Calculated properties

## SiI$_3$CH$_3$* → CH$_3$* + SiI$_3$* on Si-terminated tetragonal MoSi$_2$(112)
harmonic transition-state theory on r2SCAN+rVV10//rev-vdW-DF2 results
remark: the same calculation in rev-vdW-DF2 missed its lab check on barriers; the surface itself rearranges; only an estimate, as no saddle converged; further bonds break past the saddle
lg(k$_{fwd}$/s⁻¹) at 200 °C: 9.2
lg(k$_{fwd}$/s⁻¹) at 300 °C: 9.9
lg(k$_{fwd}$/s⁻¹) at 400 °C: 10.4
log10 of the reverse rate constant in s⁻¹ at 300 °C, per site at unit coverages: -2.1
log10 of the probability of reaction per surface impingement from the gas at 300 °C: -1.0

## CH$_2$CHCHCHO* + O* -> CH$_2$CHCHCO* + OH* on Rh (111)
harmonic transition-state theory on RPBE//rev-vdW-DF2 results
log10 of the forward rate constant in site⁻¹ s⁻¹ at 200 °C and unit coverages: -0.6
log10 of the forward rate constant in site⁻¹ s⁻¹ at 300 °C and unit coverages: 1.8
log10 of the forward rate constant in site⁻¹ s⁻¹ at 400 °C and unit coverages: 3.5
log10 of the reverse rate constant in s⁻¹ at 300 °C, per site at unit coverages: 1.9